Relaxed structures from a DFT study of In on P's site at the In core of the 30° Shockley partial in InP (F-43m)

They can include metastable forms and reference structures, such as a clean host or a free molecule. Learned potentials proposed many of the starting structures, and made any amorphous part.

The defect in the dipole's cell (In289P287, charge +2), relaxed in r2SCAN:
576
Lattice="22.3452 -20.4671 0.9988 21.172 20.4671 -0.9253 0 0 16.707" pbc="T T T"
P 13.006 9.789 -0.414
In 15.428 10.646 -0.308
In 29.904 10.652 -0.326
P 15.455 13.224 -0.308
P 17.897 6.386 -0.234
P 25.141 6.373 -0.183
In 20.315 7.224 -0.192
In 27.54 7.229 -0.227
P 20.287 9.78 -0.219
P 27.512 9.781 -0.247
In 22.7 10.626 -0.205
P 22.702 13.183 -0.177
In 25.108 14.035 -0.202
In 17.887 14.057 -0.21
P 22.808 2.964 -0.098
In 25.207 3.82 -0.108
P 17.947 16.622 -0.136
P 25.134 16.589 -0.126
In 20.382 17.476 -0.089
In 15.863 0.441 0.037
In 22.936 0.412 0.037
P 13.526 -0.48 0.14
In 27.988 -2.991 0.246
In 13.552 -3.034 0.294
P 30.524 -7.234 0.39
P 32.969 -3.747 0.38
In 11.178 -6.564 0.488
In 32.94 -6.338 0.481
P 11.229 -4.05 0.494
P 8.738 -7.277 0.624
In 6.351 -3.006 0.735
In 35.4 -2.908 0.795
P 6.396 -0.444 0.869
In 4.065 0.469 0.983
P 42.925 -0.431 1.067
In 40.526 0.436 1.115
P 4.411 3.003 1.241
P 35.589 -0.378 1.294
In 6.864 3.832 1.302
P 6.922 6.389 1.419
P 9.979 -0.639 1.63
In 35.906 3.961 1.589
P 35.963 6.491 1.592
In 9.36 7.2 1.614
P 11.894 2.92 1.716
P 33.515 3.153 1.749
In 11.792 10.663 1.656
In 14.304 3.823 1.842
P 14.245 6.382 1.757
In 16.667 7.231 1.836
In 31.126 7.328 1.762
P 16.651 9.794 1.789
P 31.125 9.862 1.757
In 26.312 10.628 1.85
In 28.798 3.846 1.95
P 21.527 6.373 1.904
P 28.755 6.4 1.861
In 23.936 7.221 1.907
P 23.907 9.777 1.881
In 19.072 10.635 1.859
P 19.089 13.198 1.879
P 26.308 13.182 1.872
In 21.507 14.045 1.913
P 19.186 2.971 1.955
P 26.414 2.97 1.99
In 21.597 3.818 1.981
P 21.564 16.605 1.993
In 23.979 17.47 1.982
P 24.158 -0.446 2.133
P 31.253 -0.445 2.052
In 12.248 0.409 2.143
In 19.353 0.423 2.142
In 26.545 0.417 2.124
In 21.943 -16.614 2.245
P 16.952 -0.428 2.187
P 19.53 -17.479 2.301
P 22.007 -14.058 2.335
In 24.425 -13.209 2.34
In 21.995 -6.391 2.341
P 21.927 -3.838 2.265
In 17.104 -2.98 2.3
In 24.338 -2.996 2.276
In 17.206 -13.169 2.411
P 24.444 -10.651 2.371
P 17.203 -10.622 2.433
In 19.614 -9.783 2.379
In 26.865 -9.811 2.416
P 26.853 -7.251 2.385
P 19.583 -7.232 2.36
P 14.711 -3.845 2.409
P 29.226 -3.845 2.363
In 31.636 -2.956 2.404
In 33.493 0.679 2.356
In 14.754 -6.399 2.45
In 29.272 -6.405 2.46
In 9.966 -3.103 2.477
P 31.726 -10.69 2.557
In 12.375 -9.808 2.578
P 12.359 -7.262 2.613
P 34.161 -7.224 2.588
In 7.536 -6.436 2.722
In 36.593 -6.4 2.783
P 7.563 -3.885 2.773
P 36.661 -3.834 2.844
In 7.831 0.43 2.797
In 39.108 -3.001 2.973
P 2.965 -0.437 3.083
In 0.577 0.438 3.127
P 39.36 -0.451 3.204
In 36.983 0.399 3.33
P 8.137 2.929 3.373
P 37.1 2.974 3.597
In 10.594 3.721 3.743
P 10.584 6.306 3.724
In 34.763 7.303 3.699
P 32.342 6.525 3.836
In 13 7.205 3.828
P 13.005 9.78 3.76
In 32.366 4.002 3.871
P 17.888 6.369 3.934
P 20.286 9.778 3.947
P 27.523 9.797 3.934
In 15.431 10.624 3.872
In 29.922 10.667 3.862
P 15.461 13.191 3.872
P 15.526 2.967 3.967
P 30.031 2.973 4.011
In 17.952 3.812 4.023
P 25.15 6.38 3.997
In 20.305 7.219 3.981
In 27.55 7.244 3.952
In 22.699 10.631 3.966
P 22.717 13.191 3.989
In 17.886 14.034 3.973
In 25.126 14.052 3.97
P 25.193 16.613 4.041
P 22.815 2.969 4.081
In 25.213 3.825 4.073
P 17.954 16.595 4.057
In 20.377 17.46 4.093
P 27.73 -0.455 4.236
P 20.587 -0.437 4.221
In 15.662 0.422 4.237
In 22.979 0.419 4.22
In 30.109 0.397 4.181
P 23.132 -17.475 4.329
In 25.555 -16.611 4.334
In 18.323 -16.613 4.398
P 25.629 -14.056 4.432
In 20.803 -13.201 4.429
P 23.206 -7.243 4.436
P 18.32 -3.837 4.382
P 25.56 -3.85 4.383
In 20.721 -2.988 4.35
In 27.975 -3.001 4.427
P 13.223 -0.437 4.369
P 18.392 -14.056 4.479
In 28.055 -13.213 4.498
P 28.089 -10.65 4.515
P 20.813 -10.645 4.463
In 16.004 -9.787 4.534
In 23.229 -9.799 4.456
P 15.976 -7.24 4.523
In 18.379 -6.389 4.452
In 25.624 -6.406 4.462
P 32.982 -3.739 4.535
In 13.477 -2.987 4.476
P 13.6 -10.632 4.641
In 30.516 -9.807 4.625
P 30.529 -7.231 4.563
In 32.946 -6.329 4.647
In 11.115 -6.358 4.678
P 11.059 -3.768 4.69
P 8.732 -7.251 4.808
In 6.437 -2.998 4.899
In 35.452 -2.99 4.945
P 6.742 -0.439 4.987
In 4.301 0.429 5.114
In 33.573 0.665 5.177
P 42.894 -0.447 5.266
In 40.515 0.432 5.326
P 35.812 -0.482 5.429
P 4.446 2.982 5.404
In 6.886 3.814 5.458
P 6.932 6.376 5.581
In 35.956 3.916 5.699
P 35.981 6.455 5.76
In 9.363 7.197 5.782
In 11.793 10.657 5.828
P 11.84 2.882 5.922
P 33.576 3.103 5.918
P 14.229 6.351 5.937
P 31.13 9.832 5.939
In 14.272 3.787 6.03
P 28.759 6.39 6.034
In 16.659 7.196 6.01
In 31.142 7.289 5.951
P 16.657 9.755 5.958
In 19.074 10.612 6.034
In 26.302 10.627 6.024
P 19.105 13.172 6.049
P 19.186 2.975 6.129
In 28.816 3.835 6.08
P 21.521 6.377 6.079
In 23.929 7.225 6.077
P 23.896 9.779 6.057
P 26.294 13.18 6.055
In 21.518 14.035 6.083
In 23.997 17.475 6.139
P 31.479 -0.384 6.247
P 26.427 2.967 6.165
In 21.595 3.822 6.154
P 21.589 16.594 6.156
P 16.968 -0.438 6.285
P 24.175 -0.442 6.33
In 19.36 0.425 6.276
In 26.569 0.416 6.327
In 21.93 -16.61 6.421
P 19.517 -17.48 6.471
P 22.002 -14.055 6.511
In 24.418 -13.198 6.517
P 24.445 -10.642 6.547
P 19.583 -7.234 6.544
In 21.994 -6.392 6.522
P 14.71 -3.857 6.537
P 21.927 -3.838 6.453
P 29.257 -3.824 6.532
In 17.102 -2.989 6.457
In 24.337 -2.995 6.458
In 17.213 -13.178 6.58
P 17.205 -10.63 6.617
In 19.615 -9.787 6.558
In 26.867 -9.802 6.594
P 26.863 -7.24 6.561
In 14.758 -6.41 6.61
In 29.285 -6.389 6.63
In 31.674 -2.921 6.562
In 12.103 0.399 6.563
P 31.726 -10.694 6.73
In 12.371 -9.818 6.724
P 12.359 -7.273 6.709
P 34.16 -7.231 6.759
In 7.521 -6.442 6.91
In 9.926 -3.101 6.917
In 36.6 -6.438 6.96
P 7.525 -3.898 6.995
P 36.672 -3.874 7.024
In 39.107 -3.012 7.151
P 3.03 -0.431 7.171
In 0.647 0.441 7.236
In 7.68 0.444 7.226
P 39.334 -0.455 7.419
In 36.969 0.482 7.469
P 8.089 2.962 7.576
P 9.931 -0.629 7.741
P 37.109 3.014 7.782
In 10.56 3.736 7.939
P 10.572 6.314 7.902
In 34.765 7.274 7.865
P 13.004 9.772 7.933
In 32.379 3.868 8.024
P 32.366 6.425 8.012
In 12.994 7.199 8.003
In 15.443 10.579 8.04
In 29.899 10.653 8.024
P 15.494 13.135 8.023
P 15.553 2.973 8.141
P 17.891 6.385 8.12
In 27.536 7.228 8.118
P 20.281 9.781 8.135
P 27.507 9.78 8.105
In 22.694 10.628 8.148
In 17.909 14.01 8.14
P 30.012 2.995 8.187
In 17.965 3.833 8.199
In 25.207 3.822 8.237
P 25.135 6.375 8.169
In 20.309 7.225 8.161
P 22.697 13.185 8.178
In 25.103 14.037 8.152
P 18 16.572 8.205
P 25.129 16.592 8.23
In 30.246 0.458 8.317
P 22.807 2.966 8.254
In 20.422 17.454 8.262
P 20.538 -0.434 8.4
P 27.846 -0.435 8.403
In 15.858 0.44 8.389
In 22.94 0.413 8.392
P 23.141 -17.474 8.492
In 25.566 -16.613 8.492
In 20.701 -2.986 8.527
P 13.521 -0.481 8.493
In 18.347 -16.609 8.578
P 25.631 -14.058 8.597
In 20.808 -13.2 8.608
P 20.819 -10.645 8.64
In 23.233 -9.797 8.635
P 23.215 -7.24 8.612
In 18.363 -6.39 8.63
In 25.632 -6.397 8.636
P 18.295 -3.834 8.561
P 25.578 -3.839 8.556
In 13.548 -3.035 8.648
In 27.994 -2.988 8.59
P 18.398 -14.056 8.656
In 28.061 -13.227 8.665
P 28.088 -10.661 8.689
In 15.986 -9.794 8.71
P 15.955 -7.24 8.704
P 30.523 -7.239 8.738
P 32.965 -3.759 8.711
P 13.577 -10.639 8.817
In 30.513 -9.816 8.799
In 11.173 -6.562 8.844
In 32.941 -6.351 8.819
P 11.225 -4.049 8.849
P 8.733 -7.277 8.977
In 6.347 -3.004 9.09
In 35.426 -3.019 9.083
P 6.394 -0.442 9.225
In 4.062 0.469 9.341
P 43.032 -0.457 9.417
In 40.668 0.426 9.427
P 35.64 -0.454 9.477
P 4.406 3.002 9.594
In 6.86 3.828 9.655
P 6.918 6.384 9.772
In 35.953 3.874 9.916
P 35.981 6.419 9.94
P 9.975 -0.637 9.984
In 9.357 7.19 9.967
In 11.788 10.638 10.004
P 11.892 2.918 10.069
P 14.243 6.378 10.112
In 31.13 7.307 10.071
P 31.126 9.845 10.094
P 33.558 3.081 10.157
In 14.302 3.821 10.197
P 28.754 6.396 10.202
In 16.668 7.22 10.2
P 16.652 9.78 10.161
P 23.9 9.78 10.235
In 19.073 10.625 10.222
In 26.305 10.631 10.199
P 26.303 13.185 10.226
P 19.181 2.974 10.309
P 26.416 2.968 10.332
In 21.59 3.822 10.33
In 28.799 3.843 10.269
P 21.52 6.376 10.258
In 23.928 7.225 10.256
P 19.092 13.187 10.25
In 21.509 14.039 10.276
In 23.982 17.468 10.345
P 21.569 16.599 10.365
P 16.946 -0.429 10.539
P 24.182 -0.444 10.477
P 31.384 -0.438 10.487
In 12.245 0.408 10.497
In 19.345 0.425 10.491
In 26.576 0.416 10.45
P 19.536 -17.493 10.648
In 21.949 -16.616 10.599
P 21.93 -3.839 10.619
In 24.341 -2.996 10.628
P 22.006 -14.062 10.688
In 24.425 -13.211 10.693
P 24.443 -10.653 10.724
In 19.612 -9.794 10.73
P 19.583 -7.241 10.713
P 26.853 -7.25 10.737
In 21.994 -6.394 10.693
P 29.233 -3.841 10.709
In 17.102 -2.981 10.653
In 33.67 0.607 10.734
In 17.211 -13.193 10.756
P 17.202 -10.644 10.786
In 26.864 -9.811 10.768
In 14.752 -6.402 10.803
In 29.273 -6.406 10.804
P 14.709 -3.847 10.762
In 9.962 -3.1 10.831
In 31.652 -2.987 10.751
P 31.719 -10.7 10.909
In 12.372 -9.812 10.928
P 34.155 -7.249 10.933
P 12.356 -7.266 10.966
In 36.617 -6.53 11.096
In 7.529 -6.431 11.073
P 36.738 -3.976 11.081
P 7.558 -3.882 11.128
In 7.827 0.43 11.154
In 39.162 -3.08 11.304
In 37.252 0.354 11.25
P 39.538 -0.526 11.525
P 2.977 -0.44 11.451
In 0.594 0.438 11.51
P 8.136 2.929 11.728
P 37.101 2.856 11.974
In 34.772 7.283 12.028
In 10.594 3.72 12.098
P 10.584 6.305 12.079
P 13.004 9.78 12.117
In 32.314 4.04 12.177
P 32.335 6.549 12.168
In 13.001 7.203 12.183
In 15.429 10.622 12.242
In 29.919 10.667 12.195
P 15.454 13.196 12.248
P 15.526 2.968 12.322
P 17.887 6.372 12.301
P 25.146 6.38 12.343
In 20.305 7.22 12.341
In 27.543 7.246 12.29
P 20.285 9.779 12.313
P 27.52 9.798 12.279
In 22.699 10.631 12.326
In 17.884 14.031 12.341
In 25.125 14.051 12.328
P 22.81 2.969 12.426
P 30.003 2.991 12.36
In 17.952 3.814 12.382
In 25.205 3.827 12.41
P 22.716 13.191 12.354
P 17.944 16.596 12.444
P 25.193 16.613 12.405
In 30.091 0.428 12.525
In 20.371 17.462 12.459
P 27.733 -0.458 12.581
P 20.582 -0.44 12.565
In 15.661 0.423 12.591
In 22.972 0.418 12.552
P 23.132 -17.474 12.687
In 25.557 -16.614 12.691
P 18.319 -3.841 12.734
P 25.566 -3.849 12.736
In 20.719 -2.991 12.701
P 13.222 -0.436 12.722
In 18.335 -16.65 12.762
P 18.381 -14.087 12.833
P 25.626 -14.058 12.786
In 20.798 -13.217 12.784
P 20.807 -10.658 12.817
In 23.224 -9.805 12.81
P 23.205 -7.247 12.789
In 18.378 -6.393 12.803
In 25.624 -6.407 12.815
In 13.476 -2.986 12.829
In 27.984 -3.007 12.779
In 28.052 -13.218 12.853
P 28.082 -10.656 12.868
In 16.002 -9.793 12.882
P 15.975 -7.246 12.873
P 30.508 -7.247 12.916
P 32.948 -3.793 12.883
P 13.601 -10.649 12.982
In 30.509 -9.823 12.979
In 11.113 -6.355 13.027
In 32.929 -6.39 13
P 11.058 -3.766 13.041
In 35.455 -3.21 13.083
P 8.731 -7.251 13.152
In 6.437 -2.998 13.258
P 6.741 -0.439 13.348
In 4.299 0.428 13.485
In 35.77 -0.449 13.576
P 42.871 -0.443 13.635
In 40.493 0.451 13.738
P 4.448 2.982 13.762
In 6.888 3.815 13.814
In 33.375 0.852 13.916
P 6.933 6.377 13.936
In 35.946 3.911 14.083
P 35.977 6.452 14.1
In 9.365 7.199 14.137
In 11.795 10.659 14.186
P 11.843 2.885 14.277
P 33.489 3.296 14.302
P 14.23 6.357 14.295
In 31.123 7.319 14.284
P 16.651 9.776 14.335
P 31.124 9.855 14.278
In 14.275 3.791 14.386
In 28.782 3.855 14.436
P 21.526 6.374 14.433
P 28.747 6.405 14.378
In 16.657 7.212 14.375
In 23.934 7.221 14.432
P 23.902 9.775 14.411
In 19.073 10.622 14.397
In 26.307 10.624 14.377
P 19.096 13.184 14.422
P 26.299 13.176 14.409
In 21.513 14.041 14.445
P 19.19 2.973 14.482
P 26.404 2.97 14.508
In 21.598 3.82 14.506
P 21.575 16.602 14.525
In 23.988 17.476 14.5
P 16.969 -0.437 14.636
In 19.363 0.423 14.626
P 24.144 -0.45 14.666
P 31.338 -0.403 14.66
In 26.525 0.42 14.654
P 19.522 -17.467 14.847
In 21.941 -16.606 14.783
P 21.925 -3.842 14.803
In 17.102 -2.988 14.809
In 24.335 -2.999 14.81
P 22.002 -14.053 14.869
In 17.213 -13.179 14.932
In 24.419 -13.197 14.872
P 24.444 -10.641 14.901
In 19.613 -9.789 14.91
In 26.867 -9.802 14.949
P 19.581 -7.237 14.896
P 26.861 -7.239 14.915
In 21.992 -6.396 14.874
P 14.711 -3.856 14.888
P 29.262 -3.82 14.89
In 31.692 -2.949 14.947
In 12.107 0.401 14.917
P 17.202 -10.631 14.966
In 14.758 -6.408 14.96
In 29.283 -6.39 14.991
P 31.727 -10.69 15.085
In 12.372 -9.815 15.063
P 12.36 -7.271 15.054
P 34.153 -7.223 15.122
In 7.527 -6.448 15.262
In 36.575 -6.373 15.31
P 7.53 -3.902 15.348
In 9.929 -3.101 15.27
P 36.598 -3.759 15.361
In 39.062 -2.955 15.509
P 3.004 -0.428 15.534
In 0.613 0.438 15.617
In 7.686 0.446 15.581
P 39.181 -0.389 15.764
P 8.094 2.965 15.931
In 36.787 0.628 15.99
P 9.936 -0.629 16.094
P 37.103 3.126 16.188
In 34.76 7.3 16.213
In 10.564 3.742 16.294
P 10.576 6.322 16.258
In 32.289 3.999 16.436
P 32.335 6.527 16.367
In 12.998 7.212 16.359
P 15.557 2.974 16.495
P 29.963 3.019 16.539
In 17.97 3.833 16.553
P 27.731 -0.446 16.745
In 30.086 0.477 16.695
In 25.568 -16.613 16.849
P 20.535 -0.435 16.751
P 23.144 -17.475 16.853
P 18.296 -3.832 16.913
P 25.573 -3.844 16.91
In 20.702 -2.986 16.879
In 18.358 -16.571 16.952
P 25.632 -14.057 16.951
P 18.4 -14.024 17.015
In 20.813 -13.186 16.967
In 28.062 -13.225 17.019
P 28.09 -10.659 17.043
P 20.821 -10.634 16.995
In 23.236 -9.793 16.99
P 23.214 -7.239 16.966
In 18.365 -6.387 16.982
In 25.63 -6.4 16.993
In 15.987 -9.785 17.062
P 15.956 -7.232 17.055
P 13.575 -10.617 17.16
In 30.515 -9.812 17.155
